Computed values

| Crystal | Space group | Case | Functional | Remark | Result |
|---|---|---|---|---|---|
| In$_{2}$TeS$_{5}$ | #1 | - | r2SCAN | - | conduction-band effective mass 1.00 m₀ |
| Ba2AuIn4Ge3 | P-4m2 | Hg substituting for In (site 3 of 3), 25% Hg | HSE06 | - | density of electronic states g(E) within roughly 0.4 eV on either side of the Fermi level 0.339 states/eV per atom |
| InAlAsSb | R3m | Ga substituting for Al, 1 in 7 | TPSS | doubtful: it includes the strain energy of another functional's geometry | substitution energy 0.10 eV |
| Sc2Pd5Al | Pbam | neutral N interstitial, 32-atom cell | HSEsol | - | density of electronic states g(E) within roughly 0.4 eV on either side of the Fermi level 0.299 states/eV per atom |
| ZrWN$_{2}$ | #187 | bismuth incorporated on the zirconium sublattice (Bi$_\text{Zr}$), 1 in 8 | vdW-DF2 | doubtful: it includes the strain energy of another functional's geometry | substitution energy 7.90 eV |
| Mn$_{2}$Ga$_{5}$(100) | #127 | 8.7 Å film | HISS | - | density of electronic states g(E) within roughly 0.2 eV on either side of the Fermi level 0.325 states/eV per atom; spin polarization near the Fermi level -20.91 %; maximum spin magnetic moment on a single atom 4.194 μ_B |
| gamma′-TaCo$_{3}$ | - | - | WC | - | density of electronic states g(E) within roughly 0.4 eV on either side of the Fermi level 1.077 states/eV per atom |
| VRuTe3 | R-3 | - | HSE06 | doubtful | heat of formation -0.52 eV per atom |
| Pd$_{6}$InSb | #123 | neutral palladium vacancy (V$_\text{Pd}$) (site 2 of 2), 32-atom cell, from the pure elements | SCAN+rVV10 | doubtful: it includes the strain energy of another functional's geometry | formation energy 1.26 eV |
| Ca$_{6}$TiO$_{8}$ | #225 | - | PBEsol | - | theoretical largest energy gap near the Fermi level 3.485 eV; theoretical energy separation between the highest filled and lowest empty states 3.485 eV |
| SrCa2Ga2 | P4/mbm | (100) surface, 12.3 Å film | MACE-MPA-0 (machine-learned potential) | - | surface energy 0.56 J m-2 |
| PbCd$_{3}$S$_{4}$ | #8 | - | HSE06 | - | a-axis length 15.10 Å; lattice constant b 4.258 Å; unit-cell parameter c 6.970 Å; crystallographic density D$_{x}$ 5.273 g/cm^3; avg. NN distance r$_{NN}$ 2.564 Å; lattice angle β of the conventional cell 109.0 ° |